Simulation summary

transition-state theory on r2SCAN+rVV10 (no better than guessing on published processes) predicts that the initial uptake of tricarbonyl(2,3-dimethylbutadiene)ruthenium with no inhibitor on bare Ru(0001) versus amorphous Al2O3 with 7.2 OH per nm² (precursor at 10 Pa) (remark: this method missed its lab check on sticking probabilities; first steps on ideal surfaces, not a film's selectivity; one patch of a glass that a learned potential made; the limits are for a further step that takes 1 s or no time; the slab has a lower form; this approach missed its lab check on selectivity; uptake on Ru(0001) may be too high) has a lower bound on log10 of the ratio of uptake rates, Ru(0001) to Al₂O₃, at 150 °C of 9.6, a lower bound on log10 of the ratio of uptake rates, Ru(0001) to Al₂O₃, at 250 °C of 8.8, a lower bound on log10 of the ratio of uptake rates, Ru(0001) to Al₂O₃, at 350 °C of 8.3, an upper limit of log10 of the uptake rate on Ru(0001) over that on Al₂O₃ at 150 °C of 13.4, an upper limit of log10 of the uptake rate on Ru(0001) over that on Al₂O₃ at 250 °C of 11.9 and an upper limit of log10 of the uptake rate on Ru(0001) over that on Al₂O₃ at 350 °C of 10.9.